Calculated properties

Calculations on a 2D form of WMoS₃Se with rev-vdW-DF2 (remark: doubtful) yield an E_vac − E_VBM of 6.06 eV.
With DFT-PBEsol, we obtain for the (001) surface of BaAg2HfSe4 (I222) (12.8 Å film) an E_vac − E_VBM of 5.03 eV.
Calculations on a 2D form of InSbSe (Pm) (4-layer-thick film) with r2SCAN+D3(BJ) (remark: doubtful) yield an E_vac − E_VBM of 3.87 eV.
With DFT (r2SCAN), we obtain for SrPb₄Se₅(010) surface (Immm) (9.2 Å thick film) an E_vac − E_VBM of 4.63 eV.
Calculations on Sr₂NbN₃(001) surface (C2/c) (18.7 Å thick film) with TASK yield an E_vac − E_VBM of 3.74 eV.
Calculations on the (100) surface of SrCu2SiS4 (I-42m) (9.2 Å film) with HSE03 yield an E_vac − E_VBM of 5.59 eV.
Calculations on Ba₂CdAsBi(100) surface (Cmc2₁) (7.1 Å thick film) with DFT-PBEsol yield an E_vac − E_VBM of 3.46 eV.
Calculations on SrTa₂O₆(11-20) surface (P-31m) (7.9 Å thick film) with DFT-PBEsol yield an E_vac − E_VBM of 7.56 eV.
Calculations on Ba₂H₃I(11-20) surface (P-3m1) (6.7 Å thick film) with DFT (r2SCAN) yield an E_vac − E_VBM of 3.98 eV.
With HISS, we obtain for a 2D form of CoSeBr (C2/m) (2-layer-thick film) an E_vac − E_VBM of 6.79 eV.
With hybrid DFT (HSE06), we obtain for Sc₂S₃(100) surface (Fddd) (3.7 Å thick film) an E_vac − E_VBM of 6.67 eV.
Calculations on a neutral Se-on-Si antisite in a sheet of SiSbSe3 (30-atom cell) with DFT (LDA) (remark: doubtful) yield an E_vac − E_VBM of 5.40 eV.
Calculations on Mg₂Cd₃STe₄(100) surface (Imm2) (6.7 Å thick film) with DFT (r2SCAN) yield an E_vac − E_VBM of 5.83 eV.
Calculations on BiSeI(010) surface (Pnma) (6.3 Å thick film) with DFT (r2SCAN) yield an E_vac − E_VBM of 5.76 eV. In experiments on BiSeI (Pnma), the ionisation energy is 6.3 eV (approximate; BiOI contamination observed on sample surface).
Calculations on FrTl₂Cl₃(100) surface (I4/mmm) (7.0 Å thick film) with r2SCAN+SOC yield an E_vac − E_VBM of 5.60 eV.
With EV93, we obtain for In₄AlAs₂Sb₃(100) surface (Imm2) (6.6 Å thick film) an E_vac − E_VBM of 4.31 eV.
Calculations on a neutral S vacancy (next to 1 S) in a sheet of AsS2 (30-atom cell) with hybrid DFT (HSE06) yield an E_vac − E_VBM of 5.97 eV.
Calculations on Be₂HgZnTe₄(11-20) surface (P3m1) (10.4 Å thick film) with hybrid DFT (HSE06) yield an E_vac − E_VBM of 5.50 eV.
Calculations on Sr₄PbSe₅(100) surface (I4/m) (4.9 Å thick film) with DFT-PBEsol yield an E_vac − E_VBM of 4.22 eV.
Calculations on a 2D form of SnGeSe₂ with DFT-PBEsol yield an E_vac − E_VBM of 4.29 eV.
Calculations on the (010) face of cobaltite (CoAsS) (11.0 Å thick film) with PBEsol+U yield an E_vac − E_VBM of 5.04 eV.
Calculations on a thin (010)-oriented layer of HCdOF (roughly 11 angstroms thick, using the ordered phase's crystallographic axes) with N12-SX yield an E_vac − E_VBM of 7.84 eV.
Calculations on ScInSe₂(11-20) surface (R3m) (7.6 Å thick film) with DFT (r2SCAN) yield an E_vac − E_VBM of 4.85 eV.
With DFT-PBEsol, we obtain for RbLiGeF₆(11-20) surface (P312) (5.2 Å thick film) an E_vac − E_VBM of 8.98 eV.